[r2SCAN] Ga2AuNiSr (#129): number of electrons in occupied 4p states per Ga atom = 2.5, occupied Ga 4p band centre relative to E_F = -2.85 eV